TASK run on missing O atom with 2 H atoms added, near the boundary of amorphous HfO2 on amorphous In2O3, 5.4 Å into the a-HfO2 from interface 1 (remark: one site in one model; the passivant doesn't stay bonded at the defect; a nearby site is lower; a lower state of another sort isn't counted; the same calculation in HSE06 missed its lab check) finished: (+4/+2) charge transition level above the VBM of amorphous In2O3 = 1.76 eV